compound  space group  case  theory  remark  formation energy [eV]
Nb4Ru intermetallic  P-1  point defect V_Nb (q = 0) (next to 12 Nb and 2 Ru), 35-atom supercell, Ru-rich conditions  vdW-DF2  doubtful: it includes the strain energy of another functional's geometry  1.97
AgGeAsO5  C2/c  point defect H_i (q = 0), pure-element reservoirs, 32-atom supercell  HSE06 hybrid DFT  doubtful: it includes the strain energy of another functional's geometry  1.21
ScCu2Zn10 intermetallic  P-1  point defect V_Zn (q = 0) (14-fold site), pure-element reservoirs, 26-atom supercell  HSE06 hybrid DFT  doubtful: it includes the strain energy of another functional's geometry  1.03
BaSrCaFeO6  F-43m  point defect Ba_i (q = 0), pure-element reservoirs, 30-atom supercell  DFT (PBEsol)  -  -0.29